DFT results

Compound; Symmetry; Case; Method; Remark; Result
pristine W(110); -; "reaction Hf(OtBu)4 → Hf(OtBu)3* + OtBu* (Hf(OtBu)4 = tetrakis(tert-butoxo)hafnium) at a full inhibitor layer of butanethiol (bound by BuSH → C4H9* + S* + ½ H2; 2.7 per nm²), less one molecule per cell,, supercell area of 1.48 nm²"; r2SCAN+rVV10; "not checked against measurements; from a constrained structure, not a true saddle; the inhibitors move aside, over an unknown barrier"; "transition-state level, with the zero of energy at the separated reactants -0.08 eV; activation energy from the adsorbed state 1.16 eV; ΔE_TS, inhibited minus uninhibited surface, each at its best site 2.82 eV"
isolated neutral B–Na atom pair; -; lowest potential curve found, separated-atom asymptote set to zero; scalar-relativistic Hartree-Fock; not checked against measurements; "pair interaction energy at an interatomic distance of 0.6 Å 102.6 eV; pair interaction energy at an interatomic distance of 0.7 Å 61.35 eV; pair interaction energy at an interatomic distance of 0.8 Å 38.53 eV; pair interaction energy at an interatomic distance of 0.9 Å 25.57 eV; pair interaction energy at an interatomic distance of 1 Å 17.87 eV; pair interaction energy at an interatomic distance of 1.1 Å 13.01 eV"
pristine Mo(110); -; "reaction [C6H5N]H* + AlEt3 → [C6H5N]AlEt2* + C2H6 (AlEt3 = triethylaluminium) at a full inhibitor layer of aniline (bound by aniline → C6H6N* + ½ H2; 2.6 per nm²), at a gas pressure of 10 Pa, in a 1.54 nm² simulation cell"; transition-state theory on r2SCAN+rVV10; "not checked against measurements; with estimated vibrations"; "activation energy for reaction out of the adsorbed state from the Arrhenius equation at 250 °C 1.15 eV; log10(ν / s⁻¹) of the reaction out of the adsorbed state at 250 °C 13.0; log10 of the rate constant from the adsorbed state in s⁻¹ at 250 °C 2.0; lg(k_rev/s⁻¹), T = 250 °C -1.3; E_a for desorption of the gaseous product (Arrhenius, 250 °C) 0.32 eV; log10(A_des / s⁻¹) for the gaseous product at 250 °C 15.3"
a-InGaZnO (In:Ga:Zn = 1:4:1); -; "O atom (bonded to 1 In and 2 Ga; 2.76 Å from the defect) at an O vacancy holding one H (charge -1; as H on metal; the missing O was bonded to 3 Ga; nearest metals Ga at 1.8 Å, Ga at 2.2 Å, Ga at 2.4 Å, Ga at 2.8 Å and Zn at 3.2 Å)"; DFT (r2SCAN); "not checked against measurements; a learned potential made the glass; it may ionize in a larger cell; metals trap two of the electrons, and in HSE06 such forms are almost never as stable as charge +1; without the cell's charged background, about 0.2 eV higher per unit of positive charge; with the core hole its sign may differ"; "O 1s XPS binding energy shift (initial-state approximation) referenced to the mean of all O sites in the defect-free film 0.16 eV; initial-state O 1s core-level binding energy shift relative to the same atom in the defect-free structure -0.14 eV"
monoclinic HfO2; P21/c; N–N defect pair (N_i–N_i), charge 0, atom: N with 1 N at 1.14 Å and 3 Hf at 2.26 to 2.88 Å, part of the defect; DFT (r2SCAN); -; QTAIM atomic charge of N in the ground state -0.18 e
an isolated pair of neutral Ne and Os atoms; -; lowest electronic state found, positive if the Os end is positive; scalar-relativistic r2SCAN; -; "permanent dipole moment (PDM) at R = 0.25 Å 0.79 D; permanent dipole moment (PDM) at R = 0.3 Å 0.36 D; permanent dipole moment (PDM) at R = 0.35 Å -0.35 D; permanent dipole moment (PDM) at R = 0.4 Å -0.99 D; permanent dipole moment (PDM) at R = 0.45 Å -2.18 D; permanent dipole moment (PDM) at R = 0.5 Å -4.14 D"
AlN(10-10) passivated with one NH2 group on every outermost Al and one H atom on every outermost N; -; "band of the C-H stretch of CH3 bonded to N (mixed with the antisymmetric C-H stretch of CH3 bonded to N; the 2nd highest in wavenumber of 3 such; one mode per cell) at the reacting site after the step N-H* + Hf(NMe2)4 → N-Hf(NMe2)3* + HNMe2, simulation cell of 0.9 nm²"; DFT-PBEsol; "not checked against measurements; the product may have lower forms; rough, from few k-points"; IR band intensity per simulation cell (sum over both field directions parallel to the surface) 27 km/mol
bare Ru(0001); -; "reaction [C5H6O2]H* + Hf(MeCp)2Me(OMe) → [C5H6O2]Hf(MeCp)2(OMe)* + CH4 (Hf(MeCp)2Me(OMe) = methoxo(methyl)bis(methylcyclopentadienyl)hafnium) at a full inhibitor layer of acetylacetone (enol) (bound by Hacac → C5H7O2* + ½ H2; 2.5 per nm²), 1.57 nm² cell"; r2SCAN+rVV10; -; "Bader charge on the reacting O atom in the transition state -1.24 e; Bader charge on the reacting H atom in the transition state 0.49 e; Bader charge on the reacting Hf atom in the transition state 2.30 e; Bader charge on the reacting C atom in the transition state -0.56 e"
reactant complex of the gas-phase reaction Zr(N(CH3)2)4 + cyclo[NHSiH2NHSiH2] → Zr(NHSiH2NHSiH2N(CH3)2)(N(CH3)2)3; -; "singlet; second reactant: a molecular model of a silazane ring of two Si; surface modeled: silicon nitride"; ωB97X-D3(BJ); -; sum of Hirshfeld atomic charges Σq over the fragment from reactant 1 0.12 e
zinc-blende InAs; F-43m; Sb on In's site, charge +2, no free-carrier scattering, 1e20 defects/cm³; r2SCAN + T-matrix and Boltzmann transport; "this method missed its lab check on dopants that give free carriers; the host's gap nearly or wholly closes in this functional"; "mode-averaged phonon scattering rate at 0.5 THz due solely to defect-induced mass disorder 0.00024 ns⁻¹; mode-averaged phonon scattering rate at 1 THz due solely to defect-induced mass disorder 0.0076 ns⁻¹; mode-averaged phonon scattering rate at 1.5 THz due solely to defect-induced mass disorder 0.18 ns⁻¹; mode-averaged phonon scattering rate at 2 THz due solely to defect-induced mass disorder 0.17 ns⁻¹"
amorphous In-Ga-Zn oxide (In:Ga:Zn = 2:1:1); -; "Zn atom (bonded to 4 O; 3.63 Å from the defect) at interstitial H (charge +1; as a hydroxyl; nearest metals Ga at 2.3 Å, In at 2.4 Å, Ga at 2.5 Å, Ga at 2.8 Å and In at 3.0 Å)"; HSE06 on r2SCAN geometries; "such values missed their lab check; a learned potential made the glass"; electric quadrupole interaction constant C_Q(⁶⁷Zn) -36.7 MHz
amorphous InGaZnO4 with 6.9 OH per nm²; -; "N atom (bonded to 2 H and N, and to Ga of the surface; donating 2 H bonds to O) of intact adsorbed N2H4, coverage 0.86 per nm²"; r2SCAN ΔSCF on r2SCAN+rVV10 geometries; "its lab check passed, but had no case like this; one small patch, and a learned potential made the glass; the surface is metastable, as it has a lower form"; N 1s binding energy (referenced to the vacuum level of the adsorbate-free surface, calibrated to one measured line) 405.13 eV
gas-phase CF3⁺ production via e⁻ + CF3OH → CF3⁺ + OH + 2e⁻; -; parent molecule: trifluoromethanol; B2GP-PLYP-D3(BJ)//ωB97X-D3(BJ); this method's mean absolute error is over its lab check's limit; thermochemical threshold E_th(0 K) 13.81 eV
surface step SiHOC(CH3)(CHC(CH3)(O))* → acac* + SiH* on the Co/Si-terminated CoSi(100) surface; -; acac: acetylacetonate; RPBE//rev-vdW-DF2; not checked against measurements; Δ_rE for separately adsorbed species 0.26 eV
a-InGaZnO (In:Ga:Zn = 1:2:1); -; "Ga atom (bonded to 4 O; 3.39 Å from the defect) at an O vacancy holding one H (charge +1; as H on metal; the missing O was bonded to 3 Ga; nearest metals Ga at 1.9 Å, Ga at 2.3 Å, Ga at 2.3 Å, Zn at 2.5 Å and Ga at 3.4 Å)"; HSE06 on r2SCAN geometries; "such values missed their lab check; a learned potential made the glass"; ⁷¹Ga QCC (C_Q) 10.2 MHz
WSi2; I4/mmm; La incorporated on the Si sublattice (La_Si); PBEsol on r2SCAN geometries; "not checked against measurements; may not be converged with the cell's size"; dissolution energy of La with elemental bulk La and Si as reference states 5.62 eV
gas-phase reaction Zr(NH2)2(NMe2)2 → Zr(NH2)2(NMe2) + NMe2; -; -; PBE0-D3(BJ); not checked against measurements; "reaction enthalpy for bond cleavage at 298 K 345.8 kJ mol⁻¹; entropy change of the reaction at 298 K and 1 bar 180 J/(mol K)"
fluorinated α-Al2O3(0001), with 15.3 F per nm²; -; reaction Al* + F* + SiCl4(g) → AlCl* + SiFCl3(g) at a top Al atom (originally bonded to 3 O and 3 F), 1.37 nm² cell; r2SCAN+rVV10; not checked against measurements; reaction energy for uptake of the ligand 0.61 eV
3C-SiC; -; Cd incorporated on the C sublattice (Cd_C), q = +4, without phonon-carrier scattering; r2SCAN + T-matrix and Boltzmann transport; "this method missed its lab check on dopants that give free carriers; the defect's scattering is probably a little low"; "defect concentration for a 10% reduction in lattice thermal conductivity at 300 K 6.3e+17 cm⁻³; defect concentration for a 50% reduction in lattice thermal conductivity at 300 K 3.6e+19 cm⁻³"
In at the coincidence interface of Cu(111) with Ta-terminated WC-type TaN(0001); -; one solute atom per 0.66 nm², matched at 4:3 surface cells, rotated by 30°, TaN strained by -0.6% and -0.6%; DFT-PBEsol; "not checked against measurements; an idealized interface, with no sites tried inside the TaN"; solute binding energy at the most stable site relative to a substitutional site in bulk Cu, negative if bound -0.08 eV
Mn occupying Cu sites at the (211) twin boundary of θ-CuAl2; -; 0.74 nm² per solute atom; RPBE; not checked against measurements; energy change on moving the solute from a substitutional site in bulk CuAl2 to the most stable segregation site -0.19 eV
decomposition of adsorbed CF3CO to adsorbed CF3 and adsorbed CO on the Rh(111) surface; -; -; harmonic transition-state theory on RPBE//rev-vdW-DF2; -; "log10(k_f/s⁻¹) at 200 °C -0.7; log10(k_f/s⁻¹) at 300 °C 1.8; log10(k_f/s⁻¹) at 400 °C 3.6; base-10 logarithm of the per-site reverse rate constant in s⁻¹ at 300 °C and unit coverages -8.3"
Al(iPr-amd)(CH3)2 adsorbed on Cu(111); -; iPr-amd: N,N'-diisopropylacetamidinate; detailed balance with unit sticking on rev-vdW-DF2; this method missed its lab check on binding energies; "base-10 logarithm of the desorption rate constant in s⁻¹ at 200 °C 8.9; base-10 logarithm of the desorption rate constant in s⁻¹ at 300 °C 10.6; base-10 logarithm of the desorption rate constant in s⁻¹ at 400 °C 11.7"
formation of the Cl⁺ fragment ion from gaseous SnCl(OH)⁺ by neutral loss of Sn(OH); -; -; ωB97M-V//ωB97X-D3(BJ); not checked against measurements; dissociation energy D_0 7.37 eV